Calculated properties

Crystal, Symmetry, System, Theory, Remark, Result
InAgAuPd, F-43m, -, MACE-MPA-0 (machine-learned potential), -, formation energy -0.2 eV per atom
C10H4F2O2Se, Pnma, -, DSH, -, calculated minimum direct band gap 6.202 eV
Ga2Cu3Ni3, Pmmm, -, HSE06, without LO-TO splitting, highest optical phonon frequency at Γ 263 cm^-1
FeRh2Al, P4/mmm, -, PET-OMat-S (machine-learned potential), without LO-TO splitting, highest optical phonon frequency at Γ 331 cm^-1
AlGa3BAs5, R3m, -, HSE06, -, calculated band gap E_g 0.7 eV
VMgF6, Cm, -, r2SCAN, -, largest single-site spin moment (m_max) 0.858 μ_B; relative energy taking the C2/m atomic ordering with 100% unlike-species pairs as zero 78.82 meV atom⁻¹
Mn5Si2Al, I4/mmm, -, PBEsol+SOC, -, net magnetization 0.7 μB per atom
LaYSbBi, R3m, +2% strain applied along the [11-20] axis, r2SCAN+D3(BJ)-ATM+SOC, -, DOS near E_F (about ±0.2 eV) 0.135 states/eV per atom